First-principles data

Task: estimate the r²SCAN+rVV10 result for the etch step CH3F(g) → CH3 (on 3 Cu) + F (on 3 Cu) (CH3F breaking its C-F bond) on bare Cu(111) (0.88 nm² cell).
Answer: TS Bader partial charge on the reacting Cu atom 0.13 e, TS Bader partial charge on the reacting C atom 0.07 e and TS Bader partial charge on the reacting F atom -0.68 e